Simulation summary

When PdRhCo₃ (space group Cmmm) is calculated with DFT-r2SCAN (remark: doubtful: it includes the strain energy of another functional's geometry), the enthalpy of mixing ΔH_mix from the I4/mmm end members Rh₂Co₃ and Pd₂Co₃ is 15.44 meV atom⁻¹.